Calculated properties

amorphous oxide of In and Ga in the atomic ratio 1:1, O atom (bonded to 3 In; 1.68 Å from the defect) at interstitial H (charge -1; as a hydroxyl; nearest metals Ga at 2.3 Å, In at 2.5 Å, In at 2.8 Å, In at 3.1 Å and In at 3.4 Å) | LAK on r2SCAN geometries (remark: such values missed their lab check; a learned potential made the glass; metals trap two of the electrons, and in HSE06 such forms are almost never as stable as charge +1; includes a lasting rearrangement of the glass) | quadrupole coupling C_Q of ¹⁷O: 3.07 MHz
bare W(110), full inhibitor layer of CF3COOH (bound by CF3COOH → C2OF3* + O* + ½ H2), 1.48 nm² cell, 3.4 molecules per nm² | r2SCAN+rVV10 (remark: the first product reacted further) | diameter of the widest opening once the most weakly held molecule is removed: 2.7 Å | fraction of the surface covered by the molecules' van der Waals spheres: 0.82 | diameter of the widest opening: 2.6 Å | mean height of the molecules' top atoms above the surface: 3.8 Å
Cu2O(100) with 5.6 bridging OH/nm² (model of native copper oxide), reaction [C2H3O2]* + Ru(tmm)(CO)3 → [C2H3O2]Ru(tmm)(CO)2* + CO (Ru(tmm)(CO)3 = tricarbonyl(trimethylenemethane)ruthenium) at a full inhibitor layer of acetic acid (bound by AcOH + OH* → C2H3O2* + H2O; 5.6 per nm²), less one molecule per cell,, 1.43 nm² cell, gas at 10 Pa | transition-state theory on HSE06-D3(BJ)//r2SCAN+rVV10 (remark: not checked against measurements; an unconfirmed saddle; with estimated vibrations) | log10 of the net rate per site in s⁻¹, ignoring competing reactions (150 °C): -19.6 | log10 of the net rate per site in s⁻¹, ignoring competing reactions (250 °C): -16.1 | log10 of the net rate per site in s⁻¹, ignoring competing reactions (350 °C): -13.7
bare NiAl(110), reaction Hf(NMe2)4 → Hf(NMe2)3* + NMe2* (Hf(NMe2)4 = tetrakis(dimethylamido)hafnium), 0.92 nm² cell, gas at 10 Pa | transition-state theory on r2SCAN+rVV10 (remark: this method missed its lab check on sticking probabilities; crowded by its periodic images; the saddle may be that of another motion) | log10 of the prefactor of the reaction from the adsorbed state in s⁻¹ (250 °C): 12.9 | log10 of the rate constant of the reaction from the adsorbed state in s⁻¹ (250 °C): 6.5
amorphous HfO2 with an areal OH density of 6.7 groups/nm², reaction O-H* + O-Hf(NEtMe)3* → (O)2Hf(NEtMe)2* + HNEtMe (later ligand exchange; following O-H* + Hf(NEtMe)4 → O-Hf(NEtMe)3* + HNEtMe; the grafted Hf is bonded to two O and one OH of the surface), 1.19 nm² cell | RPBE//r2SCAN+rVV10 (remark: not checked against measurements; one patch of a glass that a learned potential made; other bonds change too) | reaction energy (to the separated products): -0.46 eV | desorption energy of the gaseous product: 0.00 eV
clean C54 TiSi2(001) surface, C atom (bonded to 2 C and F) of intact adsorbed hexafluorobutadiene, coverage 0.64 per nm² | r2SCAN ΔSCF on r2SCAN+rVV10 geometries (remark: its lab check passed, but had no case like this; the thin slab distorts; the surface is metastable, as it has a lower form; at best metastable, as a reacted form is lower) | core-level C 1s binding energy (from the Fermi level, calibrated to one measured line): 287.48 eV
a (111) superlattice of perovskite SrTiO3 and CaHfO3, 3 and 1 cation planes in turn, stress-free, space group R3, pseudocubic axes a ≤ b ≤ c | DFT-PBEsol (remark: not checked against measurements; the cell is polar, so this may be a frozen ferroelectric's response; omits the quantum motion that keeps real SrTiO3 non-polar) | ionic polarization from formal charges: 21.1 μC/cm²
O vacancy near the interface of HfO2/SiO2 on Si(110), 1.6 Å into the amorphous SiO2 from interface 2, the first interface of SiO2 with HfO2, at a site bonded to 2 Si | DFT-r2SCAN (remark: one site in one model; one charge is only metastable; not converged with the cell's size; the same calculation in HSE06 missed its lab check) | transition level above valence band of Si (+2/0): -1.13 eV | transition level above valence band of Si (+1/0): -2.43 eV